DFT results

1. hexagonal AlGdPd: PBEsol+SOC magnetic moment 2.4 Bohr magnetons per atom
2. tetragonal AgGaMn2Se4 [I-42m], on the lattice of AgZn2GaSe4: mTASK maximum local spin moment 4.608 μ_B
3. tetragonal AsGa5Sb4 [I-4]: evGW0@r2SCAN calculated energy gap 1.0 eV [observed: GaAs0.2Sb0.8 (alloy, F-43m): band gap = 0.68 eV (polycrystal, 300 K, optical)]
4. trigonal S3Sn2Te3Zr [P3m1], -0.8% uniaxial strain along [11-20]: r2SCAN+rVV10 volume 27 Å3/atom
5. tetragonal lithium hexafluorotantalate (LiTaF6) [P42/mcm]: r2SCAN0+SOC calculated energy gap 9.3 eV
6. cubic HOY [F-43m]: DFT-PBEsol mass density 4.898 g/cm^3, average nearest-neighbor distance ⟨dNN⟩ 2.268 Å, unit cell dimension a 5.237 Å, average of the 8 shortest interatomic distances from the Y site 2.268 Å
7. rhombohedral Br6Ca2KTl [R3], on the lattice of KTlPb2Br6: SCAN me* 0.80 m0
8. tetragonal Bi4Hf5 [I4/m]: DFT-HSE06 (remark: doubtful: it includes the strain energy of another functional's geometry) heat of formation -0.2 eV per atom